First-principles data

bare Cu(111), S atom (bonded to H and C, and to Cu of the surface) of intact adsorbed MeSH, coverage 1.14 per nm² / r2SCAN ΔSCF on r2SCAN+rVV10 geometries (remark: its lab check passed, but had no case like this) / core-level S 2p3/2 binding energy (from the Fermi level, calibrated to one measured line) 163.78 eV
hydroxylated monoclinic HfO2(-111), with 2.3 terminal OH and 2.3 bridging OH per nm², S atom (bonded to H and C, and to Hf of the surface; donating an H bond to O) of intact adsorbed MeSH, coverage 0.76 per nm² / r2SCAN ΔSCF on r2SCAN+rVV10 geometries (remark: its lab check passed, but had no case like this) / core-level S 2p3/2 binding energy (from the vacuum level of the adsorbate-free surface, calibrated to one measured line) 168.41 eV
Ru(0001) surface with a monolayer of hydrogen adsorbed at fcc hollow sites, S atom (in CHOS; bonded to C, and to 3 Ru of the surface) of reacted COS (turned into CHOS (with H from the slab, on Ru)), coverage 0.99 per nm² / PBEsol ΔSCF on r2SCAN+rVV10 geometries (remark: its lab check passed, but had no case like this; other products may be lower) / core-level S 2p3/2 binding energy (from the Fermi level, calibrated to one measured line) 162.36 eV
bare Ir(111) surface, S atom (bonded to H and C, and to Ir of the surface) of intact adsorbed MeSH, coverage 0.98 per nm² / RPBE ΔSCF on r2SCAN+rVV10 geometries (remark: its lab check passed, but had no case like this) / core-level S 2p3/2 binding energy (from the Fermi level, calibrated to one measured line) 163.73 eV